{"compound": "an O vacancy with added 2 H near the interface of HfO2/SiO2 on Si0.75Ge0.25(001) strained to Si", "system": "1.3 Å into the amorphous SiO2 from interface 1, the upper (001) face of Si0.75Ge0.25 against SiO2", "method": "TASK", "remark": "one site in one model; shallow levels aren't counted", "stable charge state for E_F from E_V to E_C in Si0.75Ge0.25 [e]": 0.00}
{"compound": "amorphous In-Ga-Zn-O (In:Ga:Zn = 1:1:4)", "system": "In atom (bonded to 4 O; 2.75 Å from the defect) at interstitial H (charge +1; as a hydroxyl; nearest metals Zn at 2.4 Å, Ga at 2.4 Å, Zn at 2.6 Å, In at 2.7 Å and Ga at 3.3 Å)", "method": "r2SCAN", "remark": "not checked against measurements; a learned potential made the glass; includes a lasting rearrangement of the glass; without the cell's charged background, about 0.2 eV higher per unit of positive charge; with the core hole its sign may differ", "initial-state In 1s core-level binding energy shift relative to the In average in the defect-free film [eV]": -0.26, "initial-state In 1s core-level shift (CLS) from the same atom's binding energy in the pristine structure [eV]": -0.31}
{"compound": "Pca2₁ ZrO2 with 6.25% Sr on cation sites, compensated by vacancies on 3.12% of O sites", "system": "Zr30Sr2O62 SQS (one configuration), (001) film strained biaxially by -2%, collective polarization reversal, anions crossing the cation planes, Pbcm-mediated", "method": "PBEsol", "remark": "not checked against measurements", "barrier height for polarization switching [meV per formula unit]": 106.6, "energy of the switched state relative to the initial state, with the dopant sites unchanged [meV per formula unit]": 0.0, "P_sp (half the switching charge along c) [μC cm⁻²]": 61.1}
{"compound": "V_O near the interface of amorphous SiO2 deposited on monolayer MoS2", "system": "a-SiO2 side, 6.5 Å from interface 2, site with 2 Si nearest neighbors", "method": "HISS", "remark": "one site in one model; one charge is only metastable; a nearby site is lower; a lower state of another sort isn't counted; not converged with the cell's size; the same calculation in HSE06 missed its lab check", "energy separation from the monolayer MoS2 VBM up to the (+1/0) transition level [eV]": -2.09}
{"compound": "amorphous ternary oxide containing indium and gallium in a mole ratio of 2 to 1", "system": "In atom (bonded to 6 O at 2.05 to 2.56 Å), melt-quench model no. 5, without defects", "method": "HSE06 on r²SCAN geometries", "remark": "such values missed their lab check, which had only other elements; a learned potential made the glass", "¹¹⁵In NMR quadrupolar coupling parameter C_Q [MHz]": 261}
{"compound": "isolated HF molecule on free-standing 1L h-BN with an 16-atom pyrene-type pore whose 10 rim atoms are each bonded to one H", "system": "the relaxed defect's two sides differ, and one is called the upper, in its physisorption well on the way out below", "method": "r²SCAN+rVV10", "calculated gap between the highest occupied and lowest unoccupied states at Γ for a sheet supercell of 122 atoms [eV]": 5.05}
{"compound": "pristine (111) facet of Al", "system": "ordered monolayer of the phosphonic acid C8H19O3P (R-PO(OH)2 → RPO3H* + ½ H2, R = octyl), 4.15 molecules/nm², 2 per cell", "method": "BEEF-vdW on rev-vdW-DF2 geometries", "remark": "not checked against measurements; a thicker slab binds a little more weakly", "monolayer formation energy per molecule from the uncoated substrate and the vapor (negative values favorable) [eV]": -2.68}
{"compound": "amorphous In-Ga-Zn-O (In:Ga:Zn = 2:3:1)", "system": "nearest metal to an H on metal at an O vacancy holding two H (charge 0)", "method": "LAK ΔSCF on r²SCAN geometries", "remark": "not checked against measurements; a learned potential made the glass; some sites include a lasting rearrangement of the glass", "ΔE_B(Ga 2p) relative to the Ga average in the defect-free film (mean of 9 sites where the atom is Ga) [eV]": -0.21, "ΔE_B(Ga 2p) relative to the Ga average in the defect-free film (minimum of 9 Ga sites) [eV]": -0.59, "Ga 2p chemical shift with respect to the average Ga 2p binding energy in the defect-free film, highest of 9 sites where that atom is gallium [eV]": 0.05, "1-standard-deviation spread of the Ga 2p XPS chemical shift over the 9 sites at which that atom is gallium [eV]": 0.21, "ΔE_B(In 3d) relative to the In average in the defect-free film (mean of 5 sites where the atom is In) [eV]": 0.00, "ΔE_B(In 3d) relative to the In average in the defect-free film (minimum of 5 In sites) [eV]": -0.23}
{"compound": "amorphous SiO2 with 4.1 F per nm²", "system": "etch step (*O)3SiF + HF(g) + NH3(g) → (*O)2SiF2 + *OH + NH3(g) (HF breaking the Si-O back bond, with NH3 as the proton's relay), at the Si that starts bonded to F at 1.56, O at 1.61, O at 1.62 and O at 1.64 Å, whose 1.64 Å bond breaks, 1.45 nm² cell", "method": "rev-vdW-DF2//r²SCAN+rVV10", "remark": "r2SCAN+rVV10 missed its lab check on barriers; one patch of a glass that a learned potential made; one site of one small amorphous model; the surface is metastable, as it has a lower form", "intrinsic activation barrier (referenced to the adsorbed reactants) [eV]": 0.41, "barrier height relative to the separated reactants [eV]": -0.86, "reverse barrier from the adsorbed products [eV]": 1.15, "ΔE_overall (maximum of later-state minus earlier-state energy, incl. desorption) [eV]": 0.83}
{"compound": "cubic purple plague (AuAl2)", "space_group": "Fm-3m", "system": "free-standing (111) slab, 1.04 nm thick,, 9 atomic planes, both surfaces ending in Al 0.87 Å above the adjacent Au plane as cut", "method": "RPBE on rescaled r²SCAN geometries", "remark": "this method missed its lab check on elements' work functions", "Φ [eV]": 4.05}
{"compound": "hexagonal Ta5N6", "space_group": "P63/mcm", "system": "tantalum-site niobium, energetically preferred site among the inequivalent ones", "method": "RPBE on r²SCAN geometries", "remark": "not checked against measurements", "Nb impurity formation energy, referenced to bulk Nb and bulk Ta [eV]": -0.09}
{"compound": "cubic OsAl", "space_group": "Pm-3m", "system": "one He atom captured by the Al monovacancy, He coordinated by 7 Al and 7 Os, one Os displaced from its lattice site onto the Al sublattice", "method": "r2SCAN", "energy quantum of the softest of the three localised helium vibrations with the host held fixed [meV]": 54, "He vibrational energy ħω (middle of three modes, frozen host lattice) [meV]": 54, "energy of the highest of the three local vibrational modes of He in a frozen host lattice [meV]": 64}